Relaxed structures from a DFT study of Si2Cl6 adsorbed on Ni-terminated δ-Ni2Si(100) (axes b < a < c) precovered with 1.9 CH2CHCH2 per nm²

They can include metastable forms and reference structures, such as a clean host or a free molecule. Learned potentials proposed many of the starting structures, and made any amorphous part.

A slab (C6Cl6H10Ni48Si26), relaxed in rev-vdW-DF2 with the first 32 atoms held:
96
Lattice="10.2355 0 0 -0.551 10.2207 0 0 0 27.5" pbc="T T F"
Ni 0.311 1.679 6
Ni 7.85 4.234 6
Ni 5.154 6.789 6
Ni 2.457 9.344 6
Ni 4.737 0.949 6.646
Ni 2.041 3.504 6.646
Ni 9.58 6.059 6.646
Ni 6.883 8.614 6.646
Si 9.008 0.055 6.872
Si 6.311 2.61 6.872
Si 3.615 5.165 6.872
Si 0.918 7.72 6.872
Si 2.542 1.332 7.232
Si -0.155 3.887 7.232
Si 7.384 6.443 7.232
Si 4.687 8.998 7.232
Ni 8.507 2.226 7.459
Ni 5.81 4.782 7.459
Ni 3.114 7.337 7.459
Ni 0.417 9.892 7.459
Ni 6.777 0.401 8.104
Ni 4.081 2.956 8.104
Ni 1.384 5.511 8.104
Ni 8.923 8.067 8.104
Ni 0.762 2.154 8.508
Ni 8.3 4.709 8.508
Ni 5.604 7.264 8.508
Ni 2.907 9.819 8.508
Ni 9.268 0.329 9.154
Ni 6.571 2.884 9.154
Ni 3.874 5.439 9.154
Ni 1.178 7.994 9.154
Si 4.99 1.225 9.297
Si 2.294 3.774 9.309
Si 9.842 6.328 9.316
Si 7.141 8.885 9.308
Si 8.75 2.478 9.747
Si 0.656 10.142 9.748
Si 6.048 5.03 9.785
Si 3.352 7.584 9.785
Ni 2.771 1.578 9.902
Ni 0.075 4.132 9.914
Ni 7.636 6.702 9.91
Ni 4.933 9.264 9.901
Ni 7.218 0.902 10.609
Ni 4.465 3.416 10.556
Ni 1.818 5.922 10.557
Ni 9.395 8.531 10.612
Ni 5.223 6.854 11.044
Ni 0.274 1.623 11.085
Ni 7.885 4.201 11.076
Ni 2.432 9.366 11.068
Ni 4.704 0.921 11.513
Ni 1.981 3.439 11.53
Ni 9.548 6.038 11.543
Ni 6.877 8.632 11.535
Si 8.966 0.014 12.016
Si 6.236 2.576 12.028
Si 3.535 5.07 12.142
Si 0.888 7.637 12.063
Si 2.501 1.285 12.204
Si -0.19 3.843 12.218
Ni 5.783 4.786 12.236
Si 7.378 6.449 12.227
Ni 3.125 7.3 12.225
Si 4.68 9.002 12.22
Ni 8.467 2.184 12.548
Ni 0.394 9.827 12.541
Ni 4.037 2.905 12.906
Ni 1.351 5.466 12.914
Ni 6.712 0.387 12.988
Ni 8.887 8.033 12.994
C 8.407 2.057 14.575
C 0.424 9.545 14.56
C 7.081 1.508 14.774
H 6.304 2.274 14.814
H 1.27 8.883 14.775
C 9.337 9.019 14.823
H 1.134 0.35 14.921
H 9.271 1.465 14.891
H 8.492 3.109 14.873
C 6.629 0.188 15.001
C 8.933 7.682 14.994
H 8.571 9.776 14.98
Cl 3.794 2.639 15.194
Cl 1.265 5.173 15.204
H 9.665 6.895 15.171
H 5.597 0.076 15.343
H 6.746 9.6 15.3
H 7.933 7.497 15.395
Cl 3.612 7.617 15.505
Cl 6.263 4.952 15.591
Si 2.866 5.909 16.337
Si 4.513 4.228 16.362
Cl 2.166 6.286 18.225
Cl 4.822 3.508 18.254

A slab (C6Cl6H10Ni48Si26), relaxed in rev-vdW-DF2 with the first 32 atoms held:
96
Lattice="10.2355 0 0 -0.551 10.2207 0 0 0 27.5" pbc="T T F"
Ni 0.311 1.679 6
Ni 7.85 4.234 6
Ni 5.154 6.789 6
Ni 2.457 9.344 6
Ni 4.737 0.949 6.646
Ni 2.041 3.504 6.646
Ni 9.58 6.059 6.646
Ni 6.883 8.614 6.646
Si 9.008 0.055 6.872
Si 6.311 2.61 6.872
Si 3.615 5.165 6.872
Si 0.918 7.72 6.872
Si 2.542 1.332 7.232
Si -0.155 3.887 7.232
Si 7.384 6.443 7.232
Si 4.687 8.998 7.232
Ni 8.507 2.226 7.459
Ni 5.81 4.782 7.459
Ni 3.114 7.337 7.459
Ni 0.417 9.892 7.459
Ni 6.777 0.401 8.104
Ni 4.081 2.956 8.104
Ni 1.384 5.511 8.104
Ni 8.923 8.067 8.104
Ni 0.762 2.154 8.508
Ni 8.3 4.709 8.508
Ni 5.604 7.264 8.508
Ni 2.907 9.819 8.508
Ni 9.268 0.329 9.154
Ni 6.571 2.884 9.154
Ni 3.874 5.439 9.154
Ni 1.178 7.994 9.154
Si 4.993 1.222 9.314
Si 2.297 3.77 9.3
Si 9.84 6.329 9.295
Si 7.141 8.89 9.328
Si 0.654 10.144 9.742
Si 8.749 2.476 9.752
Si 6.041 5.035 9.781
Si 3.352 7.589 9.788
Ni 2.773 1.573 9.907
Ni 0.079 4.13 9.892
Ni 7.635 6.707 9.905
Ni 4.936 9.262 9.925
Ni 7.231 0.897 10.619
Ni 4.46 3.416 10.553
Ni 1.826 5.918 10.553
Ni 9.389 8.543 10.618
Ni 5.22 6.863 11.05
Ni 0.27 1.612 11.086
Ni 7.876 4.224 11.053
Ni 2.408 9.372 11.082
Ni 4.701 0.907 11.534
Ni 1.982 3.434 11.517
Ni 9.558 6.023 11.509
Ni 6.9 8.624 11.566
Si 6.222 2.573 12.008
Si 0.895 7.64 12.021
Si 8.965 0.015 12.073
Si 3.53 5.075 12.148
Si 2.487 1.285 12.213
Si -0.187 3.839 12.185
Ni 5.778 4.783 12.226
Si 7.385 6.433 12.216
Ni 3.124 7.307 12.238
Si 4.7 9.001 12.256
Ni 8.463 2.221 12.515
Ni 0.369 9.831 12.578
Ni 4.026 2.907 12.903
Ni 1.341 5.454 12.9
Ni 6.743 0.401 13.01
Ni 8.922 7.974 12.998
C 8.436 2.345 14.526
C 0.144 9.671 14.603
C 7.141 1.734 14.725
H 6.309 2.44 14.727
H 8.466 3.415 14.764
H 0.606 7.593 14.812
C -0.235 8.288 14.79
H 10.202 0.198 14.927
H 9.31 1.805 14.906
H 1.17 9.905 14.917
C 6.83 0.393 15.032
C 8.724 7.729 14.998
Cl 3.781 2.675 15.197
Cl 1.118 5.111 15.18
H 8.678 6.679 15.298
H 7.873 8.336 15.307
H 5.839 0.174 15.437
H 7.078 9.945 15.355
Cl 6.101 5.138 15.556
Cl 3.321 7.674 15.581
Si 4.41 4.311 16.35
Si 2.669 5.898 16.354
Cl 4.782 3.621 18.242
Cl 1.932 6.181 18.244

A slab (C6Cl6H10Ni48Si26), relaxed in rev-vdW-DF2 with the first 32 atoms held:
96
Lattice="10.2355 0 0 -0.551 10.2207 0 0 0 27.5" pbc="T T F"
Ni 0.311 1.679 6
Ni 7.85 4.234 6
Ni 5.154 6.789 6
Ni 2.457 9.344 6
Ni 4.737 0.949 6.646
Ni 2.041 3.504 6.646
Ni 9.58 6.059 6.646
Ni 6.883 8.614 6.646
Si 9.008 0.055 6.872
Si 6.311 2.61 6.872
Si 3.615 5.165 6.872
Si 0.918 7.72 6.872
Si 2.542 1.332 7.232
Si -0.155 3.887 7.232
Si 7.384 6.443 7.232
Si 4.687 8.998 7.232
Ni 8.507 2.226 7.459
Ni 5.81 4.782 7.459
Ni 3.114 7.337 7.459
Ni 0.417 9.892 7.459
Ni 6.777 0.401 8.104
Ni 4.081 2.956 8.104
Ni 1.384 5.511 8.104
Ni 8.923 8.067 8.104
Ni 0.762 2.154 8.508
Ni 8.3 4.709 8.508
Ni 5.604 7.264 8.508
Ni 2.907 9.819 8.508
Ni 9.268 0.329 9.154
Ni 6.571 2.884 9.154
Ni 3.874 5.439 9.154
Ni 1.178 7.994 9.154
Si 4.99 1.225 9.297
Si 2.294 3.774 9.309
Si 9.842 6.328 9.316
Si 7.141 8.886 9.307
Si 8.75 2.478 9.747
Si 0.656 10.142 9.748
Si 6.047 5.03 9.785
Si 3.351 7.584 9.785
Ni 2.771 1.578 9.902
Ni 0.075 4.132 9.914
Ni 7.636 6.703 9.909
Ni 4.933 9.264 9.901
Ni 7.219 0.901 10.609
Ni 4.465 3.416 10.555
Ni 1.818 5.921 10.557
Ni 9.394 8.531 10.613
Ni 5.222 6.854 11.044
Ni 0.274 1.62 11.087
Ni 7.884 4.201 11.077
Ni 2.43 9.366 11.069
Ni 4.703 0.921 11.512
Ni 1.98 3.438 11.53
Ni 9.547 6.037 11.542
Ni 6.875 8.632 11.534
Si 8.965 0.013 12.018
Si 6.236 2.576 12.027
Si 3.534 5.069 12.142
Si 0.887 7.636 12.062
Si 2.499 1.283 12.205
Si -0.191 3.843 12.218
Ni 5.782 4.785 12.236
Si 7.376 6.449 12.225
Ni 3.124 7.299 12.225
Si 4.679 9.001 12.219
Ni 8.467 2.183 12.548
Ni 0.392 9.824 12.545
Ni 4.036 2.904 12.906
Ni 1.35 5.466 12.913
Ni 6.71 0.387 12.988
Ni 8.882 8.032 12.995
C 8.408 2.056 14.575
C 0.414 9.52 14.564
C 7.079 1.514 14.773
H 6.305 2.283 14.809
H 1.255 8.851 14.773
C 9.325 9.003 14.83
H 1.133 0.323 14.927
H 9.267 1.459 14.893
H 8.5 3.107 14.874
C 6.622 0.196 15.001
C 8.91 7.667 14.993
H 8.565 9.765 14.992
Cl 3.792 2.642 15.194
Cl 1.263 5.181 15.203
H 9.635 6.873 15.167
H 5.589 0.087 15.341
H 6.738 9.607 15.302
H 7.908 7.489 15.391
Cl 3.617 7.62 15.495
Cl 6.261 4.953 15.591
Si 2.867 5.916 16.334
Si 4.511 4.231 16.361
Cl 2.17 6.303 18.221
Cl 4.817 3.514 18.255

A slab (C6Cl6H10Ni48Si26), relaxed in rev-vdW-DF2 with the first 32 atoms held:
96
Lattice="10.2355 0 0 -0.551 10.2207 0 0 0 27.5" pbc="T T F"
Ni 0.311 1.679 6
Ni 7.85 4.234 6
Ni 5.154 6.789 6
Ni 2.457 9.344 6
Ni 4.737 0.949 6.646
Ni 2.041 3.504 6.646
Ni 9.58 6.059 6.646
Ni 6.883 8.614 6.646
Si 9.008 0.055 6.872
Si 6.311 2.61 6.872
Si 3.615 5.165 6.872
Si 0.918 7.72 6.872
Si 2.542 1.332 7.232
Si -0.155 3.887 7.232
Si 7.384 6.443 7.232
Si 4.687 8.998 7.232
Ni 8.507 2.226 7.459
Ni 5.81 4.782 7.459
Ni 3.114 7.337 7.459
Ni 0.417 9.892 7.459
Ni 6.777 0.401 8.104
Ni 4.081 2.956 8.104
Ni 1.384 5.511 8.104
Ni 8.923 8.067 8.104
Ni 0.762 2.154 8.508
Ni 8.3 4.709 8.508
Ni 5.604 7.264 8.508
Ni 2.907 9.819 8.508
Ni 9.268 0.329 9.154
Ni 6.571 2.884 9.154
Ni 3.874 5.439 9.154
Ni 1.178 7.994 9.154
Si 7.128 8.882 9.244
Si 4.998 1.22 9.342
Si 2.302 3.775 9.322
Si 9.833 6.328 9.313
Si 3.354 7.583 9.738
Si 8.738 2.477 9.78
Si 6.037 5.019 9.796
Si 0.66 10.139 9.782
Ni 2.782 1.58 9.915
Ni 0.098 4.154 9.911
Ni 7.611 6.69 9.902
Ni 4.915 9.245 9.906
Ni 9.329 8.501 10.52
Ni 7.167 0.86 10.577
Ni 4.511 3.353 10.573
Ni 1.84 6.004 10.626
Ni 0.368 1.753 11.048
Ni 7.928 4.295 11.033
Ni 5.101 6.809 11.1
Ni 2.507 9.291 11.073
Ni 6.852 8.591 11.436
Ni 9.545 6.088 11.546
Ni 4.724 0.888 11.584
Ni 2.035 3.531 11.555
Si 8.983 0.046 11.957
Si 3.6 5.119 12.094
Si 0.836 7.698 12.066
Si 2.542 1.336 12.221
Ni 8.495 2.244 12.238
Si -0.153 3.915 12.233
Ni 5.831 4.717 12.216
Si 7.346 6.446 12.223
Si 4.686 8.953 12.223
Ni 0.408 9.893 12.21
Si 6.246 2.475 12.257
Ni 3.06 7.296 12.581
Ni 8.795 8.148 12.915
Ni 6.877 0.274 12.989
Ni 4.058 2.941 12.95
Ni 1.317 5.512 13.011
C 2.874 6.942 14.595
C 8.282 8.703 14.774
C 6.961 9.32 14.839
H 3.679 6.25 14.874
C 1.523 6.485 14.85
H 3.069 7.982 14.883
H 6.113 8.628 14.911
C 7.249 0.469 14.988
C 1.129 5.143 15
H 0.758 7.263 14.957
H 9.092 9.367 15.106
H 8.077 1.156 15.184
H 1.881 4.38 15.199
Cl 4.207 2.986 15.266
H 0.115 4.917 15.334
H 8.316 7.726 15.28
H 6.271 0.786 15.356
Cl 1.117 1.605 15.539
Si 2.959 1.739 16.408
Cl 3.253 10.098 16.512
Cl 2.121 4.566 18.465
Si 2.844 2.656 18.559
Cl 4.736 2.672 19.343
Cl 1.616 1.504 19.723

A slab (C6Cl6H10Ni48Si26), relaxed in rev-vdW-DF2 with the first 32 atoms held:
96
Lattice="10.2355 0 0 -0.551 10.2207 0 0 0 27.5" pbc="T T F"
Ni 0.311 1.679 6
Ni 7.85 4.234 6
Ni 5.154 6.789 6
Ni 2.457 9.344 6
Ni 4.737 0.949 6.646
Ni 2.041 3.504 6.646
Ni 9.58 6.059 6.646
Ni 6.883 8.614 6.646
Si 9.008 0.055 6.872
Si 6.311 2.61 6.872
Si 3.615 5.165 6.872
Si 0.918 7.72 6.872
Si 2.542 1.332 7.232
Si -0.155 3.887 7.232
Si 7.384 6.443 7.232
Si 4.687 8.998 7.232
Ni 8.507 2.226 7.459
Ni 5.81 4.782 7.459
Ni 3.114 7.337 7.459
Ni 0.417 9.892 7.459
Ni 6.777 0.401 8.104
Ni 4.081 2.956 8.104
Ni 1.384 5.511 8.104
Ni 8.923 8.067 8.104
Ni 0.762 2.154 8.508
Ni 8.3 4.709 8.508
Ni 5.604 7.264 8.508
Ni 2.907 9.819 8.508
Ni 9.268 0.329 9.154
Ni 6.571 2.884 9.154
Ni 3.874 5.439 9.154
Ni 1.178 7.994 9.154
Si 7.128 8.881 9.236
Si 4.993 1.223 9.341
Si 2.305 3.773 9.335
Si 9.836 6.326 9.314
Si 3.35 7.584 9.741
Si 8.741 2.476 9.778
Si 6.035 5.021 9.795
Si 0.656 10.142 9.78
Ni 2.779 1.579 9.934
Ni 0.101 4.151 9.915
Ni 7.614 6.687 9.895
Ni 4.913 9.248 9.898
Ni 9.324 8.503 10.522
Ni 7.17 0.855 10.569
Ni 4.509 3.361 10.574
Ni 1.844 5.996 10.63
Ni 0.374 1.759 11.047
Ni 7.925 4.288 11.034
Ni 5.088 6.814 11.103
Ni 2.502 9.31 11.059
Ni 6.849 8.583 11.422
Ni 9.549 6.076 11.547
Ni 4.72 0.897 11.582
Ni 2.048 3.527 11.573
Si 8.975 0.034 11.976
Si 3.594 5.127 12.13
Si 0.825 7.701 12.052
Ni 8.503 2.231 12.232
Si 6.261 2.479 12.221
Si -0.146 3.909 12.238
Ni 5.828 4.728 12.209
Si 7.351 6.443 12.211
Si 4.672 8.956 12.207
Ni 0.406 9.902 12.205
Si 2.55 1.345 12.265
Ni 3.034 7.319 12.564
Ni 8.8 8.133 12.914
Ni 6.849 0.26 12.967
Ni 4.09 2.95 12.968
Ni 1.326 5.505 13.024
C 2.726 7.155 14.575
H 2.757 8.224 14.829
H 6.136 8.381 14.779
C 8.291 8.61 14.797
C 6.936 9.131 14.811
C 1.456 6.508 14.85
H 3.617 6.603 14.889
C 7.112 0.251 14.983
C 1.256 5.128 15.032
H 0.588 7.167 14.958
H 2.101 4.465 15.228
H 9.049 9.319 15.158
H 6.087 0.465 15.302
H 7.873 0.978 15.279
Cl 4.248 2.777 15.324
H 8.371 7.623 15.279
H 0.285 4.78 15.39
Cl 7.46 3.867 15.499
Si 5.679 3.788 16.489
Cl 5.05 5.699 16.876
Cl 6.461 0.772 18.394
Si 5.831 2.707 18.565
Cl 3.969 2.749 19.418
Cl 7.152 3.756 19.728

A slab (C6H10Ni48Si24), relaxed in rev-vdW-DF2 with the first 32 atoms held:
88
Lattice="10.2355 0 0 -0.551 10.2207 0 0 0 27.5" pbc="T T F"
Ni 0.311 1.679 6
Ni 7.85 4.234 6
Ni 5.154 6.789 6
Ni 2.457 9.344 6
Ni 4.737 0.949 6.646
Ni 2.041 3.504 6.646
Ni 9.58 6.059 6.646
Ni 6.883 8.614 6.646
Si 9.008 0.055 6.872
Si 6.311 2.61 6.872
Si 3.615 5.165 6.872
Si 0.918 7.72 6.872
Si 2.542 1.332 7.232
Si -0.155 3.887 7.232
Si 7.384 6.443 7.232
Si 4.687 8.998 7.232
Ni 8.507 2.226 7.459
Ni 5.81 4.782 7.459
Ni 3.114 7.337 7.459
Ni 0.417 9.892 7.459
Ni 6.777 0.401 8.104
Ni 4.081 2.956 8.104
Ni 1.384 5.511 8.104
Ni 8.923 8.067 8.104
Ni 0.762 2.154 8.508
Ni 8.3 4.709 8.508
Ni 5.604 7.264 8.508
Ni 2.907 9.819 8.508
Ni 9.268 0.329 9.154
Ni 6.571 2.884 9.154
Ni 3.874 5.439 9.154
Ni 1.178 7.994 9.154
Si 4.984 1.229 9.309
Si 2.293 3.773 9.345
Si 9.847 6.321 9.316
Si 7.143 8.885 9.318
Si 8.748 2.476 9.744
Si 6.053 5.035 9.784
Si 3.356 7.585 9.782
Si 0.652 10.148 9.753
Ni 2.764 1.578 9.937
Ni 0.077 4.125 9.943
Ni 7.639 6.7 9.916
Ni 4.933 9.263 9.903
Ni 4.469 3.436 10.512
Ni 1.838 5.926 10.516
Ni 7.213 0.889 10.611
Ni 9.389 8.535 10.612
Ni 5.229 6.861 11.037
Ni 0.251 1.631 11.095
Ni 7.888 4.186 11.087
Ni 2.429 9.367 11.066
Ni 4.702 0.903 11.523
Ni 9.537 6.029 11.534
Ni 1.981 3.44 11.581
Ni 6.888 8.621 11.551
Si 8.963 0.012 12.037
Si 6.234 2.579 12.016
Si 0.893 7.64 12.034
Ni 5.768 4.785 12.216
Si 7.373 6.438 12.244
Ni 3.121 7.282 12.212
Si 4.678 8.978 12.222
Si 2.505 1.285 12.26
Si -0.201 3.833 12.265
Si 3.518 5.055 12.289
Ni 0.387 9.832 12.535
Ni 8.431 2.168 12.581
Ni 4.056 2.888 12.837
Ni 1.321 5.474 12.842
Ni 6.693 0.369 12.995
Ni 8.924 8 12.999
C 0.473 9.554 14.547
C 8.118 1.938 14.6
H 1.392 8.98 14.721
C 6.81 1.351 14.826
H 1.084 0.362 14.927
H 8.984 1.357 14.935
H 5.98 2.065 14.904
H 8.185 2.999 14.872
C 9.464 8.873 14.85
H -0.126 6.803 14.996
C 9.256 7.486 14.951
C 5.94 10.209 14.985
H 8.625 9.521 15.113
H 6.702 9.465 15.227
H 4.926 9.949 15.293
H 8.335 7.12 15.412
